DFT results

We ran r²SCAN-D4//ωB97X-D3(BJ) on the gas-phase ligand exchange AlH(CH3)2 + SiCl4 → AlH(CH3)Cl + SiCl3CH3 (remark: not checked against measurements) and found that its reaction enthalpy at 298 K is -100.7 kJ/mol.
When anatase TiO2 with 3 Hf for Ti in 8 formula units (one quasi-random cell, stress-free, space group P2) is calculated with PBEsol (remark: not checked against measurements), the lowest zone-center optical phonon (24-atom cell, no LO-TO splitting) is 30 cm-1 and the highest zone-center optical phonon (24-atom cell, no LO-TO splitting) is 823 cm-1.
We ran r²SCAN ΔSCF on a Ga atom (neighbours O at 1.76, 1.84 and 1.86 Å; H at 1.62 Å; nearest metal Ga at 2.95 Å; 1.62 Å from the defect) at an O vacancy holding one H (charge +1; as H on metal; the missing O was bonded to 3 Ga; nearest metals Ga at 1.7 Å, Ga at 1.8 Å, Ga at 2.2 Å, Ga at 3.5 Å and Ga at 3.5 Å) in amorphous gallium zinc oxide with an atomic Ga:Zn ratio of 5:1 (remark: not checked against measurements; a learned potential made the glass; without the cell's charged background, about 0.2 eV higher per unit of positive charge) and found that its core-level Ga 2p binding-energy shift (relative to its element's mean in the defect-free film) is 0.19 eV.
We ran transition-state theory on ωB97M(2)//PBE0-D3(BJ) on the gas-phase reaction MoCl5 + SiH4 → MoHCl4 + SiH3Cl (remark: not checked against measurements) and found that its log10 of the rate per molecule in s⁻¹ under 100 Pa of the co-reactant (200 °C) is -3.4, its log10 of the rate per molecule in s⁻¹ under 100 Pa of the co-reactant (300 °C) is -2.3 and its log10 of the rate per molecule in s⁻¹ under 100 Pa of the co-reactant (400 °C) is -1.5.
We ran one-shot HSE06 on r²SCAN+rVV10 orbitals and geometries on free-standing Al₂O₃(001) (θ parent phase, C2/m, thickness of 6 cation layers) (indexed on a 11.8 × 2.9 × 5.6 Å cell, 2×1 cell, with 1 × (3 O replaced by 2 N) on each face per 34 Å² cell) (remark: not checked against measurements) and found that its surface energy (mean of both faces, relative to the crystal and free NH3 and H2O at 0 K) is 4.29 J/m², its energy relative to the bulk α (corundum, R-3c) phase and free NH3 and H2O at 0 K is 807.3 meV per cation, its energy of the crystal that it was cut from relative to the bulk α (corundum, R-3c) phase is 45.1 meV per cation, its energy change from the bare film (per 3 O replaced by 2 N, taking up NH3 and giving off H2O, negative if favorable) is 4.130 eV and its change in ionisation energy from the bare film (from the bulk band edge, mean of both faces) is -0.37 eV.
We ran HISS on Si dangling bond back-bonded to two Si and one O near the interface of the HfO₂/SiO₂/Si(001) stack (0.6 Å into the Si from interface 1, the upper (001) face of Si against SiO2, total charge +1, reaction: Si-H + H in a bond of the channel → bare Si + H2) (remark: one path at one site in one model; the same calculation in HSE06 missed its lab check) and found that its reverse barrier is 0.78 eV.
We ran r²SCAN+rVV10 on a freestanding Hf₀.₅Zr₀.₅O₂ membrane with (001) faces and 6 cation layers, derived from the tetragonal P42/nmc polymorph (indices based on a 3.6 × 3.6 × 5.2 Å unit cell, layered Hf/Zr ordering, 3 adsorbed H₂O per face, 26 Å² surface cell) (remark: not checked against measurements; the film left that phase as it relaxed, and what it became depends on the search) and found that its change from the bulk in the spacing between cation layers 1 and 2 (counted from the surface, mean of both faces) is 1.4 %, its change from the bulk in the spacing between cation layers 2 and 3 (counted from the surface, mean of both faces) is 1.2 % and its change from the bulk in the spacing between cation layers 3 and 4 (counted from the surface, mean of both faces) is 0.6 %.
We ran B2GP-PLYP-D3(BJ)//ωB97X-D3(BJ) on the gas-phase EI fragmentation MoO₂Cl(NH₂) + e⁻ → [MoOCl(NH₂)]⁺ + O + 2e⁻ (remark: not checked against measurements) and found that its thermochemical threshold energy at 0 K is 14.66 eV.
When Alᵢ in C (Fd3̄m) (charge state -1, free-carrier scattering neglected, defect concentration 1 × 10²⁰ cm⁻³) is calculated with HSE06 (partly with r²SCAN force constants) + T-matrix and Boltzmann transport (remark: the same calculation in r2SCAN missed its lab check on dopants that give free carriers; from a small supercell, whose images affect the defect strongly), the lattice thermal conductivity at 300 K (with only the defect's force-constant change, as if it had no mass) is 658 W/(m K).
We ran r²SCAN+rVV10 on tetragonal (P42/nmc) ZrO₂:La,F with La at a cation-site fraction of 3.12% and F at an anion-site fraction of 1.56% (0 GPa, Zr₃₁LaO₆₃F quasirandom supercell, single configuration) and found that its density is 6.094 g/cm³ and its effective polar phonon frequency is 203 cm-1.
When the etch step (*Si)2(*SiH)CH + H(g) → (*Si)2CH2 + *SiH• (H• breaking the C-Si dimer bond, from the C side; C in place of the reacting Si atom) on H-terminated Si(100)-(2×1) (one H per dimer atom) (1.18 nm² slab model) is calculated with HSE06-D3(BJ)//r²SCAN+rVV10 (remark: its k-points omit Γ, so the gap may be too wide), the calculated gap of the thin slab with its surface states (before the step) is 2.08 eV, the highest occupied level of the slab (before the step, relative to vacuum) is -5.45 eV, the lowest unoccupied level of the slab (before the step, relative to vacuum) is -3.37 eV, the calculated gap of the thin slab with its surface states (after the step, with any gaseous product gone) is 1.65 eV, the highest occupied level of the slab (after the step, with any gaseous product gone, relative to vacuum) is -5.28 eV and the lowest unoccupied level of the slab (after the step, with any gaseous product gone, relative to vacuum) is -3.63 eV.
We ran HSE06//r²SCAN+rVV10 on initially clean beta-Si₃N₄(101̄0) with 3 O substituted for 2 N at each of 6.0 × 10¹⁴ sites/cm² (A = 1.32 nm² per surface cell) (remark: the slab may be too thin) and found that its highest occupied level of the slab's upper half (relative to vacuum) is -7.54 eV and its lowest unoccupied level of the slab's upper half (relative to vacuum) is -1.52 eV.